{"compound": "diamond-cubic Ge", "space_group": "#227", "system": "substitutional Pt dopant, at the measured lattice, charge -1, spin 1/2, about Cs symmetry, nucleus: Ge with 4 Ge at 2.45 Å, 6.2 Å from the atom with the most spin, mean of 2 alike", "method": "PBEsol on HSE06 geometries", "remark": "not a gapped ground state in this method; sensitive to the k-mesh; rough, as it's sensitive to the k-mesh; the isotropic part lacks core polarization", "isotropic ⁷³Ge hyperfine coupling a [MHz]": -8.67, "axial ⁷³Ge hyperfine coupling b (A∥ = a + 2b) [MHz]": -1.01}